DFT results

Compound; System; Theory; Remark; C_Q(¹⁷O) [MHz]; Asymmetry parameter η of the electric field gradient tensor
amorphous InGaZnO4 of low density (5.24 g/cm³); "O atom (bonded to 3 In and 1 Zn; 2.54 Å from the defect) at an O vacancy holding two H (charge 0; as two H on metals; the missing O was bonded to 2 In and 2 Zn; nearest metals In at 1.9 Å, In at 2.2 Å, Zn at 2.3 Å, Zn at 2.3 Å and Ga at 3.4 Å)"; r2SCAN meta-GGA; "such values missed their lab check; a learned potential made the glass"; 1.81; 0.56